{"formula": "Ca₃AsFBr₂", "sg": "#123", "xc": "TM", "effective mass of electrons [m₀]": 0.41}
{"formula": "BaGeS₂", "sg": "#6", "xc": "r²SCAN", "effective mass of electrons [m₀]": 0.65}
{"formula": "HfSnGe2O8", "sg": "Pmmm", "xc": "r²SCAN", "effective mass of electrons [m₀]": 0.29}
{"formula": "CuSc₃P₂Te₂", "sg": "#115", "xc": "HISS", "effective mass of electrons [m₀]": 1.17}
{"formula": "Cs₃NbSe₃Te", "sg": "#160", "xc": "LDA", "effective mass of electrons [m₀]": 1.10}
{"formula": "K₂NaTlI₄", "sg": "#10", "xc": "r²SCAN", "effective mass of electrons [m₀]": 0.53}
{"formula": "ScGa₂AlN₄", "sg": "#115", "xc": "r²SCAN", "effective mass of electrons [m₀]": 0.30}
{"formula": "Co₄AsP₃SeS₃", "sg": "#146", "xc": "r²SCAN", "effective mass of electrons [m₀]": 3.32}
{"formula": "CsSrInI₆", "sg": "#149", "xc": "PBEsol+D3(BJ)", "effective mass of electrons [m₀]": 0.73}
{"formula": "Mg2HgZnSe4", "sg": "Pmm2", "xc": "r2SCAN+D3(BJ)", "effective mass of electrons [m₀]": 0.15}
{"formula": "Ca₂SrO₃", "sg": "#164", "xc": "mBEEF", "effective mass of electrons [m₀]": 0.59}
{"formula": "Cs₄RbCuO₂Te", "sg": "#123", "xc": "HSE06", "effective mass of electrons [m₀]": 0.47}
{"formula": "SrSn₂Te₃", "sg": "#164", "xc": "r²SCAN", "effective mass of electrons [m₀]": 0.19}
{"formula": "CaMg₅N₄", "sg": "#5", "xc": "LDA", "effective mass of electrons [m₀]": 0.17}
{"formula": "AuAlS₂", "sg": "#15", "xc": "PBEsol", "effective mass of electrons [m₀]": 0.24}
{"formula": "Sr₂AsCl", "sg": "#166", "xc": "PBEsol", "effective mass of electrons [m₀]": 0.42}
{"formula": "strontium zinc oxide", "sg": "#63", "xc": "PBEsol", "effective mass of electrons [m₀]": 0.31}
{"formula": "Rb₂H₄SeSI₂", "sg": "#25", "xc": "PBEsol+SOC", "effective mass of electrons [m₀]": 0.38}
{"formula": "Sr2AuAs", "sg": "R3m", "xc": "AK13", "effective mass of electrons [m₀]": 0.60}
{"formula": "MoSeTe", "sg": "#160", "xc": "TM", "effective mass of electrons [m₀]": 0.59}
{"formula": "Ga₅AlN₆", "sg": "#21", "xc": "r²SCAN", "effective mass of electrons [m₀]": 0.20}
{"formula": "Cu₂AlGaSTe₃", "sg": "#1", "xc": "r2SCAN+D3(BJ)-ATM", "effective mass of electrons [m₀]": 0.26}
{"formula": "YScIn₂N₄", "sg": "#25", "xc": "PBEsol", "effective mass of electrons [m₀]": 0.22}
{"formula": "CaLiP", "sg": "#194", "xc": "rMS-RPBEl", "effective mass of electrons [m₀]": 0.52}